Computed values

crystal; space group; system; functional; remark; surface energy γ [J/m2]; experiment
rock salt hafnium carbide(001) surface; -; 6.9 Å slab; PET-OMAD-S (machine-learned potential); -; 1.92; HfC (phase not stated): mean surface energy = 1.825 J/m² (1773 K, multiphase equilibrium)
ThSb2; P4/nmm; (100) surface, 6.5 Å film; r2SCAN+rVV10; doubtful: it includes the strain energy of another functional's geometry; 1.27; -
Hf2ZrCN2(10-10) surface; P-3m1, trigonal; 8.4 Å slab; SevenNet-l3i5 (machine-learned potential); -; 2.55; -
ordered Ta0.5Nb0.5N(100) surface; Imm2, orthorhombic; 5.9 Å slab; DFT (PBEsol); -; 3.27; -
TiMoC2(11-20) surface; R-3m, rhombohedral; 9.1 Å slab; SevenNet-0 (machine-learned potential); -; 2.58; -
KMo3S3(0001) surface; P63/m, hexagonal; 4.4 Å slab; DFT (PBE); doubtful: it includes the strain energy of another functional's geometry; 1.00; -
WPt3(100) surface; I4/mmm, tetragonal; 7.8 Å slab; DFT (PBEsol); doubtful: it includes the strain energy of another functional's geometry; 2.64; -
hexagonal close-packed palladium(0001) surface; -; 4.6 Å slab; DFT (PBEsol); doubtful: it includes the strain energy of another functional's geometry; 1.63; Pd (fcc, Fm-3m): mean surface energy = 2.1 J/m²